First-principles data

Compound	Symmetry	System	Functional	Result	experiment
marcasite-type CrSb2	-	-	r²SCAN+rVV10	volumetric mass density 7.09 g/cc; cohesive energy (E_coh) 3.20 eV/atom; density of states at the Fermi energy 0.231 per eV per atom	density 7.25 g/cm³ (loellingite, 80 K)
ZnMg3Cu2O6	C2/m	-	r²SCAN	bulk modulus K 160 GPa	-
VHfAlO6	Pnc2	-	r²SCAN	enthalpy of formation -3.12 eV/atom	-
SnTi11N11	P4/mmm	-	r²SCAN	bulk modulus K 204 GPa	-
AgPt4Mn	P4/mmm	(112) surface plane	r²SCAN	γ_surf 1.67 J/m2	-
ZrAgNS	Pmn21	-	HSE06	calculated electronic band gap 2.38 eV	-
WTi3N6	C2/m	-	r²SCAN	volumetric mass density 6.21 g/cc; cohesive energy (E_coh) 6.21 eV/atom; density of states at the Fermi energy 0.058 per eV per atom	-
NbMg2N3	Amm2	-	r²SCAN	calculated min. direct gap 2.62 eV	-
NiAl3O4(OH)4	P21	-	r²SCAN+U	V/N 7.5 Å3/atom	-
InScO3	R3c	-	r²SCAN	total magnetic moment per atom 0.00 μB/atom	-
ZnV2Si3	P-1	-	r²SCAN	largest local moment 0.83 μ_B; magnetic polarization J 0.00 T; absolute DOS spin polarization at EF 0.00 %	-
OsBa2O3N	Cmcm	-	r²SCAN	V/N 15.2 Å3/atom	-
ScNi2O3	P21/m	-	r²SCAN+U	bulk modulus K 159 GPa	-
SrBr2	Pnma	-	r²SCAN	volumetric mass density 3.90 g/cc; energy relative to the most stable decomposition products -829 meV per atom; cohesive energy (E_coh) 3.91 eV/atom	SrBr2 (P4/n): cohesive energy 3.83 eV per atom (heats of formation); SrBr2 (tetragonal, P4/n): density 4.216 g/cm³ (298 K)
Bi2SiS5	P-1	-	r²SCAN+rVV10	volumetric mass density 4.76 g/cc; energy relative to the most stable decomposition products 39 meV per atom; cohesive energy (E_coh) 3.69 eV/atom	-
Cu6Mn5Ti13O4	R-3m	-	r²SCAN	modulus of rigidity (G) 89 GPa; Young's modulus 221 GPa	-
CoZn3O4	P3m1	-	HSE06	V/N 11.9 Å3/atom	-
PdNi4Co4	I4/mmm	-	r²SCAN	largest local moment 1.99 μ_B; magnetic polarization J 1.24 T; absolute DOS spin polarization at EF 74 %; energy change from FM to the most stable non-FM ordering 7 meV per magnetic atom	-
Ga2FeTe5	Pmn21	-	r²SCAN+rVV10	largest local moment 3.23 μ_B; magnetic polarization J 0.00 T; absolute DOS spin polarization at EF 0.00 %; energy change from FM to the most stable non-FM ordering -130 meV per magnetic atom	-
SnBe2Ag2S5	Cc	-	r²SCAN+rVV10	volumetric mass density 4.39 g/cc; energy relative to the most stable decomposition products 79 meV per atom; cohesive energy (E_coh) 3.91 eV/atom	-
LaAl4Si3	P-1	-	r²SCAN	volumetric mass density 3.33 g/cc; cohesive energy (E_coh) 4.23 eV/atom; density of states at the Fermi energy 0.377 per eV per atom	-
MoCu2O5	I41/a	-	r²SCAN	calculated electronic band gap 1.00 eV	-
ZrZn3O5	Pc	-	r²SCAN	V/N 12.5 Å3/atom	-
NiO	Fm-3m	-	r²SCAN+U	volumetric mass density 6.74 g/cc; energy relative to the most stable decomposition products 30 meV per atom	density 6.7 g/cm³ (bunsenite, synthetic)
NiTe2	Fd-3m	-	r²SCAN+rVV10	enthalpy of formation -0.22 eV/atom	NiTe2 (P-3m1): formation enthalpy -21 kcal/mol, or -0.304 eV/atom (298 K)
bcc Fe	-	-	r²SCAN	largest local moment 2.81 μ_B; magnetic polarization J 2.62 T; absolute DOS spin polarization at EF 66 %; energy change from FM to the most stable non-FM ordering 365 meV per magnetic atom	ordered moment 2.2 μB (bcc, for Fe, 0 K, neutron diffraction), saturation magnetisation 2.202 T (bcc, 0 K)
GeWTe3	P-1	-	r²SCAN+rVV10	V/N 28.1 Å3/atom	-
Al2WO5	P21/c	-	r²SCAN	V/N 9.4 Å3/atom	-
Cs2LaF5	Pnma	-	PBE0	V/N 22.3 Å3/atom	-
Ho2Ir6B	Fm-3m	-	r²SCAN	bulk modulus K 246 GPa	-
Ti2CoY2N5	C2/m	-	r²SCAN	volumetric mass density 6.04 g/cc; cohesive energy (E_coh) 6.17 eV/atom; density of states at the Fermi energy 0.081 per eV per atom	-
Mn(NH2)2	P42/nmc	-	r²SCAN+U+rVV10	bulk modulus K 26 GPa	-